[r2SCAN+rVV10] GaSe on WTe2: interlayer adhesion energy = 14.41 meV/Å², vertical distance between the layers = 3.771 Å, interface dipole = 0.003 eV
[r2SCAN with HSE06 band edges] LaSi in contact with CdZnTe2 (001) (remark: this method failed a lab check: a barrier's change between two contacts on one III–V crystal; this method failed a lab check: a barrier's change between two nitrides or other such compounds on Si or Ge): n-type SBH = 0.28 eV, p-type SBH = 1.20 eV
[r2SCAN with HSE06 band edges] Zr3Si2 in contact with Ge (111): n-type SBH = 0.79 eV, p-type SBH = -0.14 eV
[r2SCAN+rVV10] Bi2Se3 (0001) (R-3m)/Ag2O3 (110) (Fdd2) interface: work per unit area to separate the interface into two free surfaces = 1.16 J/m², minimum interfacial distance = 1.72 Å, interface dipole = -1.41 eV
[r2SCAN+rVV10] Fm-3m HfN(100) on I-43d Bi4Si3O12(100) (remark: this method failed a lab check: work of separation): work per unit area to separate the interface into two free surfaces = 1.95 J/m²
[r2SCAN with hybrid band edges] interface between a-Si0.8Ca0.2O1.8 and 4H-SiC (remark: a learned potential made the glass): valence-edge offset (hole barrier) = 2.568 eV
[r2SCAN+rVV10 with dielectric-dependent hybrid r2SCAN band edges] MgSiAs2 (001) (I-42d)/AlGaAs2 (001) (P-4m2) [zincblende (100)] heterostructure, coincidence cell 3 (remark: not checked against measurements): valence band discontinuity ΔEv (positive if higher in MgSiAs2) = -0.12 eV, conduction band discontinuity ΔEc (positive if higher in MgSiAs2) = 0.00 eV
[r2SCAN] Sn in place of Si at the interface of TiSi(101) on Si(001), 1.69×10¹⁴ per cm² (remark: an idealized interface; this method failed its lab check): ΔE_seg (bulk Si → interface) = -0.29 eV, segregation energy from bulk TiSi = -1.46 eV, partition energy ΔE_part (TiSi − Si) = 1.17 eV, electron Schottky barrier height shift, doped minus undoped = -0.04 eV
[r2SCAN+rVV10] P4/mmm TiAlN2(001) [rock salt (100)] on Pnma Ca2GeO4(101): minimum interfacial distance = 1.84 Å, interface dipole = 2.24 eV
[r2SCAN+rVV10] Rh (110) (Fm-3m)/AgI (110) (F-43m) interface (remark: this method failed a lab check: work of separation): work per unit area to separate the interface into two free surfaces = 1.78 J/m²
[r2SCAN+rVV10] Pd3Sn (111) (Pm-3m)/Sb (0001) (R-3m) interface: work per unit area to separate the interface into two free surfaces = 1.29 J/m², minimum interfacial distance = 2.56 Å, ΔΦ (Pd3Sn relative to Sb) = 0.43 eV
[r2SCAN with HSE06 band edges] AuGa on AlN(0001) (remark: this method failed its lab check): n-type SBH = 2.55 eV, p-type SBH = 3.06 eV